Computed values

We ran HSE06 on r2SCAN geometries on a Zn atom (neighbours O at 1.88, 1.88 and 1.89 Å; nearest metal Zn at 3.07 Å; 2.21 Å from the defect) at an O vacancy (charge +2; the missing O was bonded to 2 In and 2 Zn; nearest metals Zn at 2.2 Å, In at 2.3 Å, In at 2.4 Å, Zn at 2.5 Å and Zn at 3.4 Å) in amorphous InGaZnO4 (remark: such values missed their lab check; a learned potential made the glass) and found that its ⁶⁷Zn NQCC (C_Q) is 59.0 MHz and its EFG asymmetry parameter η is 0.22. We ran r2SCAN on a Zn atom (neighbours O at 1.97, 1.99, 2.00 and 2.05 Å; nearest metal Zn at 2.96 Å; 3.71 Å from the defect) at an O vacancy (charge +2; the missing O was bonded to 3 In and 1 Zn; nearest metals Zn at 1.7 Å, In at 2.6 Å, In at 2.7 Å, In at 2.8 Å and Zn at 3.2 Å) in amorphous InZnO_x (In/Zn = 1/3) (remark: such values missed their lab check; a learned potential made the glass; includes a lasting rearrangement of the glass) and found that its ⁶⁷Zn NQCC (C_Q) is -18.2 MHz and its EFG asymmetry parameter η is 0.76. When a Zn atom (bonded to 4 O; to 5 O without the defect; 3.23 Å from the defect) at an O vacancy holding one H (charge -1; as H on metal; the missing O was bonded to 3 Ga; nearest metals Ga at 1.8 Å, Ga at 2.0 Å, Ga at 2.3 Å, In at 2.8 Å and Ga at 2.9 Å) in amorphous InGaZnO_x (In/Ga/Zn molar ratio 1/4/1) is calculated with r2SCAN (remark: such values missed their lab check; a learned potential made the glass; metals trap two of the electrons, and in HSE06 such forms are almost never as stable as charge +1; includes a lasting rearrangement of the glass), the ⁶⁷Zn NQCC (C_Q) is 18.1 MHz and the EFG asymmetry parameter η is 0.83. When a Zn atom (bonded to 4 O; to 6 O without the defect; 3.50 Å from the defect) at an O vacancy (charge +2; the missing O was bonded to 2 In, 1 Ga and 1 Zn; nearest metals In at 2.0 Å, Zn at 2.2 Å, Ga at 2.3 Å, In at 2.7 Å and Zn at 3.3 Å) in amorphous InGaZnO_x (In/Ga/Zn molar ratio 1/3/6) is calculated with r2SCAN (remark: such values missed their lab check; a learned potential made the glass; includes a lasting rearrangement of the glass), the ⁶⁷Zn NQCC (C_Q) is -20.7 MHz and the EFG asymmetry parameter η is 0.74. When a Zn atom (bonded to 4 O; 3.58 Å from the defect) at an O vacancy holding one H (charge +1; as H on metal; the missing O was bonded to 3 In and 1 Zn; nearest metals Zn at 1.8 Å, In at 2.2 Å, In at 2.4 Å, In at 2.6 Å and In at 3.2 Å) in amorphous In-Ga-Zn oxide (In:Ga:Zn = 2:1:2) is calculated with r2SCAN (remark: such values missed their lab check; a learned potential made the glass), the ⁶⁷Zn NQCC (C_Q) is -26.5 MHz and the EFG asymmetry parameter η is 0.67. We ran r2SCAN on a Zn atom (bonded to 5 O; 3.65 Å from the defect) at interstitial H (charge -1; as a hydroxyl; nearest metals Zn at 2.3 Å, Ga at 2.3 Å, Zn at 2.6 Å, Zn at 2.7 Å and In at 2.7 Å) in amorphous InGaZnO_x (In/Ga/Zn molar ratio 4/2/3) (remark: such values missed their lab check; a learned potential made the glass; metals trap two of the electrons, and in HSE06 such forms are almost never as stable as charge +1; the sign means little, as η is near 1) and found that its ⁶⁷Zn NQCC (C_Q) is -10.0 MHz and its EFG asymmetry parameter η is 0.92. We ran r2SCAN on a Zn atom (bonded to 4 O at 1.91 to 2.08 Å) in amorphous In-Ga-Zn oxide (In:Ga:Zn = 1:1:2) (defect-free, quenched sample 1) (remark: such values missed their lab check; a learned potential made the glass) and found that its ⁶⁷Zn NQCC (C_Q) is 20.2 MHz and its EFG asymmetry parameter η is 0.69. When a Zn atom (bonded to 4 O and 1 H; to 4 O without the defect; 1.80 Å from the defect) at interstitial H (charge -1; as H on metal; nearest metals Zn at 1.7 Å, Zn at 1.8 Å, Zn at 2.7 Å, Zn at 3.1 Å and Zn at 3.2 Å) in amorphous InGaZnO_x (In/Ga/Zn molar ratio 5/1/6) is calculated with r2SCAN (remark: such values missed their lab check; a learned potential made the glass; usually not the lowest form at this charge), the ⁶⁷Zn NQCC (C_Q) is 12.8 MHz and the EFG asymmetry parameter η is 0.54. When a Zn atom (bonded to 4 O; 2.44 Å from the defect) at interstitial H (charge -1; as a hydroxyl; nearest metals Zn at 2.4 Å, Zn at 2.4 Å, Zn at 2.4 Å, Ga at 2.9 Å and Zn at 2.9 Å) in amorphous GaZnO_x (Ga/Zn = 1/5) is calculated with r2SCAN (remark: such values missed their lab check; a learned potential made the glass; metals trap two of the electrons, and in HSE06 such forms are almost never as stable as charge +1), the ⁶⁷Zn NQCC (C_Q) is 16.7 MHz and the EFG asymmetry parameter η is 0.66. We ran HSE06 on r2SCAN geometries on a Zn atom (bonded to 4 O at 1.91 to 2.00 Å) in amorphous InGaZnO_x (In/Ga/Zn molar ratio 1/1/4) (defect-free, quenched sample 2) (remark: such values missed their lab check; a learned potential made the glass) and found that its ⁶⁷Zn NQCC (C_Q) is -20.5 MHz. We ran r2SCAN on a Zn atom (bonded to 4 O at 1.89 to 2.16 Å) in amorphous InGaZnO_x (In/Ga/Zn molar ratio 2/1/1) (defect-free, quenched sample 2) (remark: such values missed their lab check; a learned potential made the glass) and found that its ⁶⁷Zn NQCC (C_Q) is 31.4 MHz and its EFG asymmetry parameter η is 0.26. When a Zn atom (bonded to 4 O; 1.99 Å from the defect) at an O vacancy (charge 0; the missing O was bonded to 1 In, 1 Ga and 2 Zn; nearest metals Ga at 1.7 Å, In at 1.9 Å, Zn at 2.0 Å, Zn at 2.6 Å and Ga at 2.8 Å) in amorphous InGaZnO_x (In/Ga/Zn molar ratio 2/1/3) is calculated with HSE06 on r2SCAN geometries (remark: such values missed their lab check; a learned potential made the glass; it may ionize in a larger cell), the ⁶⁷Zn NQCC (C_Q) is 28.3 MHz. When a Zn atom (bonded to 5 O; 3.28 Å from the defect) at an O vacancy holding one H (charge +1; as H on metal; the missing O was bonded to 1 In, 1 Ga and 1 Zn; nearest metals Zn at 1.7 Å, Ga at 2.0 Å, In at 2.6 Å, Ga at 3.1 Å and Ga at 3.2 Å) in amorphous InGaZnO_x (In/Ga/Zn molar ratio 1/3/2) is calculated with HSE06 on r2SCAN geometries (remark: such values missed their lab check; a learned potential made the glass), the ⁶⁷Zn NQCC (C_Q) is 17.5 MHz. When a Zn atom (bonded to 4 O; 2.49 Å from the defect) at an O vacancy (charge +2; the missing O was bonded to 3 In and 1 Zn; nearest metals In at 2.1 Å, Zn at 2.5 Å, In at 2.6 Å, In at 2.6 Å and In at 3.5 Å) in amorphous InZnO_x (In/Zn = 1/1) is calculated with LAK on r2SCAN geometries (remark: such values missed their lab check; a learned potential made the glass; includes a lasting rearrangement of the glass), the ⁶⁷Zn NQCC (C_Q) is 38.8 MHz. We ran r2SCAN with semicore states on a Zn atom (bonded to 5 O at 1.97 to 2.24 Å) in amorphous GaZnO_x (Ga/Zn = 1/1) (defect-free, quenched sample 2) (remark: such values missed their lab check; a learned potential made the glass) and found that its ⁶⁷Zn NQCC (C_Q) is 24.5 MHz. When a Zn atom (bonded to 4 O at 1.94 to 2.08 Å) in amorphous InGaZnO_x (In/Ga/Zn molar ratio 4/1/1) (defect-free, quenched sample 3) is calculated with HSE06 on r2SCAN geometries (remark: such values missed their lab check; a learned potential made the glass), the ⁶⁷Zn NQCC (C_Q) is 14.9 MHz.